Calculated properties

amorphous InGaZnO4 with 6.9 OH per nm², Br atom (in Br2HOSn; bonded to Sn; one of 2 alike) of the adsorbed product of the step O-SnBr3* + H2O → O-SnBr2(OH)* + HBr (earlier: SnBr4 binds at O-H and loses Br as HBr), coverage 0.86 per nm² by r2SCAN+rVV10 (remark: one small patch, and a learned potential made the glass; the surface is metastable, as it has a lower form; the product may have lower forms) -> bonded Br–Sn distance 2.50 Å, perpendicular height above the outermost heavy atom of the adsorbate-free substrate 2.5 Å